Simulation summary

compound & system & method & remark & isotropic HFCC of ²⁹Si [MHz] & ²⁹Si anisotropic HFCC A$_{aniso}$ (A∥ = A$_{iso}$ + 2A_aniso) [MHz] \\
\hline
diamond cubic silicon & F–O defect pair (F$_{i}$–O$_{i}$), charge 0, spin 1/2, about Cs symmetry, nucleus: Si with 3 Si at 2.31 to 2.33 Å and 1 F at 2.40 Å, with the most spin & r²SCAN on HSE06 geometries & this charge is never the stable one; the isotropic part lacks core polarization & -163 & -42.9 \\